When FrAgS (space group Cmcm) is calculated with hybrid DFT (HSE06), the calculated least direct gap is 2.97 eV, the calculated band gap with spin-orbit coupling is 2.72 eV and the calculated least direct gap with spin-orbit coupling is 2.94 eV.